DFT results

According to DFT (r2SCAN), a Ga atom (neighbours O at 1.84, 1.87, 1.91 and 1.93 Å; nearest metal Ga at 2.94 Å; 1.76 Å from the defect) at an O vacancy (charge +1; the missing O was bonded to 3 Ga; nearest metals Ga at 1.7 Å, Ga at 1.8 Å, Ga at 2.1 Å, Ga at 3.1 Å and Ga at 3.1 Å) in Ga2O3 (amorphous) (remark: not checked against measurements; a learned potential made the glass; this method's Ga and In couplings were 30 to 70% too small in two measured radicals; the isotropic part lacks core polarization; this form is never the stable one in HSE06) has a ⁶⁹Ga isotropic hyperfine coupling constant of 269 MHz, a ⁶⁹Ga principal HFCC (smallest in magnitude) of 257 MHz, a principal ⁶⁹Ga HFCC (middle in magnitude) of 258 MHz and a largest-magnitude ⁶⁹Ga A-tensor principal component of 293 MHz. At the DFT (r2SCAN) level, a freestanding 4.01-nm-thick (110)-oriented thin film of molybdenum [Im-3m] (18 atomic layers thick, [1-1-1] transport at 300 K, states projected onto atom-centered spheres) shows a proportion of the total ballistic conductance G_bal in atomic plane 7, counting from the top of 5.2 %, a proportion of the total ballistic conductance G_bal in atomic plane 8, counting from the top of 5.3 % and a proportion of the total ballistic conductance G_bal in atomic plane 9, counting from the top of 5.3 %. At the HSE06 on r²SCAN+rVV10 geometries level, polar orthorhombic (Pca21) Hf0.5Zr0.5O2 (+2% biaxial strain relative to the polar phase's (001) plane, lowest-energy orientation for this phase, one Hf16Zr16O64 SQS cell) (remark: not checked against measurements) shows a calculated band-gap energy of 5.64 eV. At the DFT (PBEsol) level, an ordered alloy with cadmium at a site fraction x = 1/8 on the gallium sublattice of gallium(III) arsenide [F-43m] (charge-neutral Ga7CdAs8 cell with F-43m symmetry, under [111] uniaxial tensile stress, remaining stresses zero) (remark: not checked against measurements; earlier instabilities weren't tested) shows an ideal tensile strength (first maximum of the true stress) of 11.6 GPa, an engineering strain at the peak of the tensile stress–strain curve of 16.2 % and an ideal tensile strength change (σ_alloy − σ_host)/σ_host of -9.6 %.